Calculations on the (110) surface plane of In<sub>6</sub>P<sub>2</sub>As<sub>3</sub>Sb (space group P2/m, #10) (6.9-Å-thick slab) with DFT-LDA (remark: doubtful: it includes the strain energy of another functional's geometry) yield a surface formation energy of 0.58 J m⁻².
Calculations on the (100) surface of La4CoTe2 (space group I4/mmm) (4.8 Å film) with r2SCAN+rVV10 (remark: doubtful: it includes the strain energy of another functional's geometry) yield a surface formation energy of 0.78 J m⁻².
With HISS, we obtain for the (10-11) surface plane of karelianite (vanadium trioxide) (6.0-Å-thick slab) (remark: doubtful: it includes the strain energy of another functional's geometry) a surface formation energy of 2.06 J m⁻².
With r2SCAN meta-GGA, we obtain for the (10-10) surface plane of La<sub>3</sub>BiSe<sub>2</sub> (space group P-3m1, #164) (3.8-Å-thick slab) a surface formation energy of 0.93 J m⁻².
Calculations on the (10-10) surface plane of TiFeP (space group P-62m, #189) (20.4-Å-thick slab) with DFT (PBEsol) yield a surface formation energy of 2.93 J m⁻².
Calculations on the (11-20) surface plane of BaIrGaO<sub>6</sub> (space group P312, #149) (10.4-Å-thick slab) with r2SCAN meta-GGA yield a surface formation energy of 0.61 J m⁻².
With PET-OMat-S (machine-learned potential), we obtain for the (100) surface plane of Ta<sub>5</sub>Mo<sub>4</sub> (space group I4/mmm, #139) (14.5-Å-thick slab) a surface formation energy of 3.26 J m⁻².
With BLYP, we obtain for the (100) surface plane of CsCNSe (space group Pnma, #62) (12.1-Å-thick slab) (remark: doubtful: it includes the strain energy of another functional's geometry) a surface formation energy of 0.04 J m⁻².